Computed values

| Compound | System | Method | Remark | Work function with the adsorbate [eV] |
|---|---|---|---|---|
| clean (100) facet of the cubic polymorph of TaN (distorted structure) | intact adsorbed CoCp2, surface coverage 0.65 nm⁻² | r2SCAN on r2SCAN+rVV10 geometries | the thin slab distorts; the surface is metastable, as it has a lower form; partly dissociated, with a bond stretched by over 18% | 3.22 |